DFT results

| Compound | experiment | Method | Remark | Result |
|---|---|---|---|---|
| orthorhombic Sr<sub>2</sub>Sn (101)/tetragonal BaS<sub>3</sub> (100) interface | - | r²SCAN+rVV10 with HSE06 band edges | - | valence band offset ΔE<sub>v</sub> (positive if lower in BaS<sub>3</sub>) 2.14 eV; conduction band offset ΔE<sub>c</sub> (positive if lower in BaS<sub>3</sub>) 0.22 eV |
| P63mc CdBr2(0001) [4H polytype] on R-3m CuInO2(01-12) | - | r²SCAN+rVV10 with HSE06 band edges | - | valence band offset ΔE<sub>v</sub> (positive if lower in CuInO<sub>2</sub>) -2.57 eV; conduction band offset ΔE<sub>c</sub> (positive if lower in CuInO<sub>2</sub>) -0.37 eV |
| orthorhombic Sc<sub>2</sub>Se<sub>3</sub> (001)/tetragonal MgF<sub>2</sub> (100) interface | - | r²SCAN+rVV10 with HSE06 band edges | - | valence band offset ΔE<sub>v</sub> (positive if lower in MgF<sub>2</sub>) 6.13 eV; conduction band offset ΔE<sub>c</sub> (positive if lower in MgF<sub>2</sub>) -2.25 eV |
| cubic GaP (110)/cubic Si (110) interface, fit 2 | the interface of Si with GaP: valence band offset 0.8 eV (Si's edge is the higher, photoemission), conduction band offset 0.33 eV (in size, (110) face, amorphous or crystalline Si on GaP(110), photoemission) | r²SCAN+rVV10 | this method missed its lab check | valence band offset ΔE<sub>v</sub> (positive if lower in Si) -0.43 eV; conduction band offset ΔE<sub>c</sub> (positive if lower in Si) 0.60 eV |
| Pmc21 AlInN2(010) [wurtzite (10-10)] on I4/mmm CaO2(001) | - | r²SCAN+rVV10 with HSE06 band edges | - | valence band offset ΔE<sub>v</sub> (positive if lower in CaO<sub>2</sub>) 1.29 eV; conduction band offset ΔE<sub>c</sub> (positive if lower in CaO<sub>2</sub>) -1.31 eV |
| tetragonal AgInS<sub>2</sub> (110)/tetragonal AgInSe<sub>2</sub> (110) interface, fit 2 | - | HSE06 | not checked against measurements | valence band offset ΔE<sub>v</sub> (positive if lower in AgInSe<sub>2</sub>) -0.37 eV; conduction band offset ΔE<sub>c</sub> (positive if lower in AgInSe<sub>2</sub>) 0.19 eV |
| cubic CuI (100)/tetragonal CdSnP<sub>2</sub> (100) interface, fit 3 | - | r²SCAN+rVV10 | not checked against measurements | valence band offset ΔE<sub>v</sub> (positive if lower in CdSnP<sub>2</sub>) 0.15 eV; conduction band offset ΔE<sub>c</sub> (positive if lower in CdSnP<sub>2</sub>) 0.85 eV |
| I-42d CuAlTe2(103) on I-42d AgInSe2(103), fit 2 | - | HSE06 | not checked against measurements | valence band offset ΔE<sub>v</sub> (positive if lower in AgInSe<sub>2</sub>) 0.60 eV; conduction band offset ΔE<sub>c</sub> (positive if lower in AgInSe<sub>2</sub>) 1.82 eV |